Simulation summary

Within DFT (LDA), the (110) surface of RuWO5 (Pmma) (6.7 Å film) (remark: doubtful: it includes the strain energy of another functional's geometry) is found to have a γ_surf of 2.00 J m-2.